DFT results

## Nb20Ir3Ga7 in Pm
r²SCAN results
net magnetization: 0.0 Bohr magnetons per atom

## Cu2ZnTiS4 in I-42m
HSE06 results
calculated smallest direct gap: 1.89 eV
density: 3.98 g/cm^3

## TiSiP2TeO12 in P-1
r2SCAN+U+rVV10 results
ΔEf: -2.3 eV/atom

## InSe in I4/mcm
r2SCAN+rVV10 results
density: 5.88 g/cm^3
E_hull (compound itself excluded from the hull): 98 meV atom⁻¹
cohesive energy (E_coh): 3.23 eV/atom
measured: InSe (rhombohedral, R3m): density = 5.53 g/cm³

## Zr3C2Sb2 in P-3m1
r²SCAN results
ΔEf: -0.8 eV/atom

## W7N8 in Cmmm
r²SCAN results
calculated Eg: 0.0 eV

## KLiZnGeP4 in I-4, face: (0 0 1)
r2SCAN+rVV10, with faces that a learned potential relaxed and DFT didn't results
energy of formation of a 5 nm nanocrystal based on surface slabs optimised with an ML potential instead of DFT: -0.301 eV/atom

## Co4Ge in R-3m
r²SCAN results
bulk elastic modulus: 188 GPa